Computed values

* CuInAg in I4mm, no. 107, lattice fixed to that of CuInSn: GGA-PBE (remark: doubtful) mean Fermi velocity 10.83 10⁵ m/s
* PtPd2NiGe4 in Pm, -1% uniaxial strain along [100]: PET-OMat-S (machine-learned potential) volume 16 Å³ per atom
* GaP: GGA-PBE theoretical band gap 1.5 eV [measured: band gap 2.24 eV (300 K)]
* gamma-Cu3Sn in Fm-3m, at 3 GPa: DFT-LDA (remark: doubtful: it includes the strain energy of another functional's geometry) enthalpy relative to the Pmmn structure 63.94 meV/atom
* ZrMoS$_4$ in P$\bar{6}$m2, no. 187, ε_[0001] = -1.6%, uniaxial: rSCAN (remark: doubtful) density of states within about 0.2 eV of the Fermi level 0.144 states/eV per atom
* CuAu-ordered GaP$_{0.5}$As$_{0.5}$, ε_[001] = +0.5%, uniaxial: GGA-PBE energy relative to the unstrained cell 0.127 meV/atom, uniaxial stress, positive in tension 0.413 GPa
* GaInAlN$_3$ in Imm2, no. 44: GGA-PBEsol hole mass (harmonic mean over directions) 0.559 m_e
* Mg2SiO4 in I4/mmm: GGA-PBE lattice constant a 3.501 Å, lattice constant c 10.73 Å, density 3.554 g/cm³, mean distance to the nearest neighbour 1.822 Å [measured: Mg2SiO4 (forsterite, Pnma): density 3.22 g/cm³ (theoretical density)]
* Cs$_2$HgBiF$_6$ in Fm$\bar{3}$m, no. 225: revTPSS density of states at the Fermi level 0.351 states/eV per atom
* LiAlF$_4$ in Cmmm, no. 65: SevenNet-0+D3(BJ) (machine-learned potential) volume 10 Å³ per atom
* Ge$_5$Si in P3m1, no. 156, (11$\bar{2}$0) in-plane biaxial strain of +0.75%: Tersoff (force field) energy relative to the unstrained cell 1.395 meV/atom, mean in-plane stress, positive in tension 1.325 GPa
* Cs$_2$MnNiI$_6$ in P$\bar{3}$m1, no. 164: PET-OMat-S (machine-learned potential) volume 41 Å³ per atom